Computed values

orthorhombic PtNiSi2 (space group Pmn21) by LDA -> DOS within ~0.4 eV of EF 0.271 states/eV per atom
tetragonal La2MnCoSi2 (space group P-4m2) by r²SCAN+rVV10 (remark: doubtful: the average over energy may be far from the value at the Fermi level itself, and can even change the other way) -> DOS within ~0.4 eV of EF 0.785 states/eV per atom
trigonal TiMoC (space group P3m1) by LDA -> DOS within ~0.4 eV of EF 0.620 states/eV per atom
trigonal AuNiPdIn (space group P3m1) by WC (remark: doubtful) -> DOS within ~0.4 eV of EF 0.871 states/eV per atom
monoclinic ordered Hf0.5Zr0.5SeTe (space group Pm) by LDA -> DOS within ~0.4 eV of EF 0.240 states/eV per atom
TaWN (space group R-3m), 2 + 2 superlattice by PBEsol -> DOS within ~0.4 eV of EF 0.482 states/eV per atom
trigonal ordered TaSn0.5Si0.5C2 (space group P3m1), periodic 1/1 multilayer by PBE -> DOS within ~0.4 eV of EF 0.326 states/eV per atom
tetragonal Bi4O4TeS (space group P4/mmm), periodic 1/1 multilayer by SCAN -> DOS within ~0.4 eV of EF 0.042 states/eV per atom